TaSb2 (space group P-1) by SOGGA -> density of states N(E) averaged over approximately EF ± 0.4 eV 0.211 states/eV per atom
ZrNb3C4 (space group Pm-3m) by SCAN+rVV10 -> formation enthalpy -0.8 eV atom⁻¹
YMoO₃ (space group Pnma), +2.4% uniaxial strain along [001], other dimensions held by r2SCAN+D3(BJ)-ATM (remark: not the ground state) -> net magnetization 0.6 μ_B/atom
Ga₄BSb₅ (space group I4̄) by HISS -> computed band-gap energy 1.4 eV
CaAuAs (space group P6₃mc) by r2SCAN meta-GGA (remark: doubtful) -> formation enthalpy -1.0 eV atom⁻¹
PtAu₂Zn₃ (space group P4/mmm), on the lattice of NiAu2Zn3 by r2SCAN meta-GGA (remark: without LO-TO splitting) -> highest optical phonon frequency at Γ 205 1/cm
BaAuSn (space group P6₃/mmc), +1.5% biaxial strain in the (11-20) plane by r2SCAN+SOC -> average volume per atom 32 A^3/atom
InGaZnO₄ (space group R3m), -2% biaxial strain in the (0001) plane by r2SCAN meta-GGA -> lattice strain Δd/d0 of the (0001) planes 1.862 %
In₂GaBSb₂As₂ (space group Pmm2) by DFT (PBEsol) -> minimum optical phonon frequency ω_min at the Γ point (imaginary modes negative) 36.93 1/cm
Na₃CuAgAuC₆ (space group Cm) by B3LYP -> isotropic shear modulus μ (Hill approximation) 19.58 GPa, aggregate Young's modulus Y (VRH) 50.25 GPa, highest phonon frequency at q = 0 for the cell used in the calculation 2048 1/cm, mixing energy relative to Na₃Ag₂AuC₆ and Na₃Cu₂AuC₆ in the C2/m structure 0.482 meV/atom, Poisson's ratio νH in the Hill approximation 0.283, longitudinal sound velocity vl (polycrystalline) 4.192 km/s
LiAl2 (space group Fm-3m) by vdW-DF (remark: without LO-TO splitting) -> highest optical phonon frequency at Γ 420 1/cm
ordered CsK₀.₅Rb₀.₅PtC₂ (space group Cm) by HSE06 hybrid DFT -> computed direct band gap 1.912 eV